First-principles data

Q: What does HSE06 give for monoclinic VBa2CsCl8 [P2/m, monoclinic]?
A: The maximum absolute site-projected moment within V spheres is 1.74 μB.